Computed values

gas-phase dissociation HfCp(NMe2) → Hf(NMe2) + Cp | ωB97M-V//ωB97X-D3(BJ) (remark: not checked against measurements; spin-contaminated) | bond dissociation energy at 0 K 4.18 eV
interstitial O in a stack of monoclinic HfO2(010) between Mo(110) electrodes with 5.6 more O per nm², N = 9.4×10¹³ cm⁻², 1.5 Å from the electrode's outermost plane at interface 2 | DFT (PBEsol) (remark: one site in one model) | number of Bader electrons that the electrode gains from the defect -0.86 | Bader charge of the O atom -1.14 e
supported Zn_2 cluster on bare TiN(111), Ti-terminated, not reacted with the substrate | RPBE (remark: the same calculation in r2SCAN+rVV10 missed its lab check; the program warned about an electronic state; the slab's magnetism may be an artefact) | energy of the heaped or upright form less the flat-lying form 0.97 eV
ZrO2 in the tetragonal P42/nmc phase with 3.12% cerium substitution on the cation sublattice, no applied stress, one SQS realization with cell contents Zr31CeO64 | r2SCAN+rVV10 (remark: this method missed its lab check) | mean static permittivity (at fixed strain) 48.1 | lowest principal static permittivity (at fixed strain) 18.8 | middle principal static permittivity (at fixed strain) 62.3 | highest principal static permittivity (at fixed strain) 63.3
a free-standing (11-20) film of 2 cation layers cut from α (corundum, R-3c) Ga2O3, indexed on a 5.0 × 5.0 × 13.4 Å cell, bare | one-shot HSE06 on r2SCAN+rVV10 orbitals and geometries (remark: not checked against measurements) | energy of the crystal that it was cut from relative to the bulk β (C2/m) phase 72.4 meV per cation
gas-phase reaction GaMe3 + H2S → GaMe2(SH) + CH4 | transition-state theory on ωB97M-V//PBE0-D3(BJ) (remark: not checked against measurements; the barrier from the reactants' complex may be much higher) | log10 of the rate per molecule in s⁻¹ under 100 Pa of the co-reactant (200 °C) -3.5 | log10 of the rate per molecule in s⁻¹ under 100 Pa of the co-reactant (300 °C) -2.4 | log10 of the rate per molecule in s⁻¹ under 100 Pa of the co-reactant (400 °C) -1.6
otherwise clean Si(001)-2×1, calculated in a cell of four dimers, reaction H* + H* → H2(g) (recombinative desorption) at the two atoms of one dimer (Si-H and Si-H), 1.18 nm² cell | transition-state theory on HSE06-D3(BJ)//r2SCAN+rVV10 (remark: r2SCAN+rVV10 missed its lab check on barriers) | log10 of the rate constant of crossing the barrier in s⁻¹ (400 °C) -4.2 | log10 of the rate constant of crossing the barrier in s⁻¹ (600 °C) -0.2 | log10 of the rate constant of crossing the barrier in s⁻¹ (800 °C) 2.4 | log10 of the rate constant of crossing the barrier in s⁻¹ (1000 °C) 4.2
amorphous indium gallium oxide with an atomic In:Ga ratio of 2:1, Ga atom (with a share of the trapped electrons; neighbours O at 1.84, 1.90 and 1.96 Å; nearest metal In at 2.68 Å; 4.01 Å from the defect) at interstitial H (charge -1; as a hydroxyl; nearest metals In at 2.5 Å, Ga at 2.5 Å, In at 2.6 Å, In at 2.6 Å and In at 2.9 Å) | HSE06 on r2SCAN geometries (remark: such values missed their lab check; a learned potential made the glass; it may ionize in a larger cell; metals trap two of the electrons, and in HSE06 such forms are almost never as stable as charge +1; includes a lasting rearrangement of the glass; the sign means little, as η is near 1) | quadrupole coupling C_Q of ⁷¹Ga -16.7 MHz | field-gradient asymmetry η 0.85
amorphous HfO2 with 6.7 OH per 100 Å² of surface, reaction C3H9OSi* + H2O → C3H10OSi + OH* at a full inhibitor layer of hexamethyldisilazane (bound by SiMe3(NHSiMe3) + H* → SiC3H9* + SiC3H11N; 2.5 per nm²), 1.19 nm² periodic slab, gas held at 10 Pa | transition-state theory on rev-vdW-DF2//r2SCAN+rVV10 (remark: r2SCAN+rVV10 missed its lab check on layers' densities and losses; one patch of a glass that a learned potential made) | Arrhenius activation energy of the reaction from the adsorbed state (250 °C) 0.88 eV | log10 of the rate constant of the reaction from the adsorbed state in s⁻¹ (250 °C) 3.9 | log10 of the reverse rate constant in s⁻¹ (250 °C) 9.1 | Arrhenius activation energy of desorption of the gaseous product (250 °C) 0.51 eV | log10 of the rate constant of desorption of the gaseous product in s⁻¹ (250 °C) 12.3 | log10 of the reaction probability per collision (250 °C) -5.4
the gas-phase reaction SbMe2(OMe) → SbMe2 + OMe | a collision-limit estimate on ωB97M(2)//PBE0-D3(BJ) (remark: not checked against measurements) | log10 of an upper bound on the high-pressure rate constant in s⁻¹ (200 °C) -14.5 | log10 of an upper bound on the high-pressure rate constant in s⁻¹ (300 °C) -8.8 | log10 of an upper bound on the high-pressure rate constant in s⁻¹ (400 °C) -4.8
the aqueous cleavage of the Si-O bond of Si(OH)3-OSiH3 (a cluster model of SiO2) by HF with HCl, 3 further explicit waters, etchant at 1 mol/L, its parts already together, associative path | LC-ωPBE-D3(BJ)/SMD//B3LYP-D4 (remark: this method missed its lab check; the change with temperature is unreliable) | log10 of the Eyring rate per bond in s⁻¹ (80 °C, 1 mol/L of preassociated etchant) 2.0
bcc Mo Σ13 (431)[-111] symmetric tilt grain boundary containing B, one solute per 1.01 nm² of boundary area | r2SCAN meta-GGA (remark: this method missed its lab check) | segregation energy from an interstitial site in bulk Mo (negative if bound) (most stable site) -2.60 eV
sapphire (Al2O3), Co substituting for Al | DD-RSH-CAM (remark: a further charge may be stable; this method missed its lab check) | lowest stable charge -2 e
Ca-doped monoclinic HfO2 (P21/c) with Ca on 6.25% of cation sites and charge-compensating vacancies on 3.12% of O sites, εxx = εyy = +2% referred to the polar phase's (001) plane, this phase's own lowest-energy orientation, one SQS realization, Hf30Ca2O62 | r2SCAN meta-GGA (remark: not checked against measurements) | mean static permittivity (at fixed strain) 17.4 | static permittivity normal to the film (at fixed strain, with its long axis in the film's plane and its twofold axis in the film's plane) 19.3 | mean optical permittivity 4.42 | lowest principal static permittivity (at fixed strain) 15.1 | middle principal static permittivity (at fixed strain) 17.7 | highest principal static permittivity (at fixed strain) 19.4
an O vacancy holding one H in amorphous In-Zn oxide (In:Zn = 1:2), mean over 5 sites with 1 In + 3 Zn around the site, Fermi level at the conduction band minimum, against ½O2 and ½H2 | HSE06 hybrid DFT (remark: a learned potential made the glass; not checked against measurements) | formation energy (charge +1) 2.36 eV
Au_5 cluster on α-cristobalite SiO2(101) with 4.9 single silanols per nm², energetically preferred flat adsorption geometry | r2SCAN+rVV10 | shortest Au-Au distance within the cluster 2.59 Å | shortest distance to a surface H atom 2.24 Å | net Bader charge on the cluster 0.01 e | net Hirshfeld spin moment on the cluster 0.8 μB | adhesion energy against the free cluster frozen in this shape (positive if bound) 1.55 eV
pseudomorphic cobalt on nickel (111) | r2SCAN+rVV10 (remark: this method missed its lab check on wetting; the reference is hcp Co, though this method puts fcc lower) | energy per atom to add monolayer 1 from the unstrained bulk metal (negative if it wets) 0.10 eV | change in surface energy from the first monolayer, against the bulk metal 0.31 J/m²
gas-phase bond fission of CHClBrI yielding CHBrI + Cl | ωB97M-V//ωB97X-D3(BJ) (remark: not checked against measurements) | bond dissociation energy at 0 K 3.18 eV
InP (F-43m) with Te on 3.12% of the P sites (6.1×10²⁰ cm⁻³), periodic array of neutral dopants, at the undoped r2SCAN+rVV10 lattice, no spin-orbit coupling | LAK on r2SCAN geometries (remark: not checked against measurements) | band velocity relative to the undoped band's (corrected for the array's band folding, at the Fermi surface) 1 | spectral weight kept by the unfolded band (at the Fermi surface) 99 % | share of the band on Te (at the Fermi surface) 1.9 % | share of the band on the replaced atom before doping (at the Fermi surface) 1.3 %
an isolated pair of neutral Te and Ba atoms, lowest electronic state found, relative to the separate atoms | scalar-relativistic CCSD(T) (remark: not checked against measurements) | interaction energy (1 Å apart) 342.6 eV | interaction energy (1.1 Å apart) 232.0 eV | interaction energy (1.2 Å apart) 161.1 eV | interaction energy (1.3 Å apart) 113.8 eV | interaction energy (1.4 Å apart) 80.97 eV | interaction energy (1.5 Å apart) 57.52 eV
gas-phase dissociative electron attachment e⁻ + SiH2(OMe)2 → SiH(OMe)2⁻ + H | PBE0-D3(BJ)//ωB97X-D3(BJ) (remark: not checked against measurements) | thermochemical threshold energy at 0 K 2.64 eV
step in which adsorbed CH3CC(O)CCHCHC and adsorbed O react to give adsorbed CH2CC(O)CCHCHC and adsorbed OH on Ir(111) | harmonic transition-state theory on optB88-vdW//rev-vdW-DF2 (remark: the same calculation in rev-vdW-DF2 missed its lab check on barriers) | log10 of the forward rate constant in s⁻¹ (200 °C, per site at unit coverages) 1.6 | log10 of the forward rate constant in s⁻¹ (300 °C, per site at unit coverages) 3.6 | log10 of the forward rate constant in s⁻¹ (400 °C, per site at unit coverages) 5.0 | log10 of the backward rate constant in s⁻¹ (300 °C, per site at unit coverages) 2.9
gaseous Ta(NEt2)3, name: tris(diethylamido)tantalum | ωB97M-V//ωB97X-D3(BJ) | ground-state spin multiplicity 1
c-BP, Ti substituting for B, charge state +1, off-center Ti, free-carrier scattering neglected, defect concentration 1×10²⁰ cm⁻³ | HSE06 (partly with r2SCAN force constants) + T-matrix and Boltzmann transport (remark: the same calculation in r2SCAN missed its lab check on dopants that give free carriers; from a small supercell, whose images affect the defect strongly) | lattice thermal conductivity at 200 K 257 W/(m K) | lattice thermal conductivity at 400 K 121 W/(m K) | lattice thermal conductivity at 600 K 87.4 W/(m K)